DFT results

Co₂MnNiB₂ (Fmm2, No. 42), strained +1.5% in shear between [001] and [100]; r²SCAN+rVV10; magnetic moment: 1.08 μB/atom
NaCuC2 (P4/mmm), +1% biaxial strain in the (110) plane; r²SCAN+D4; energy relative to the unstrained cell: 2.584 meV/atom; mean in-plane stress, positive in tension: 2.403 GPa